Q: What does HSE give for a regular As–As bond with an extra N near the interface of As-terminated In0.5Ga0.5As(001) capped by Al2O3 (interface 1 (Al2O3 on the upper As-terminated In0.5Ga0.5As(001) face), 1.2 Å into the In0.5Ga0.5As) (remark: one site in one model; shallow levels aren't counted; includes a wider rearrangement of the stack)?
A: The charge state with minimum formation energy at the In0.5Ga0.5As VBM is 1 e and the favored charge state under n-type-limit conditions, EF = EC of In0.5Ga0.5As is -1 e.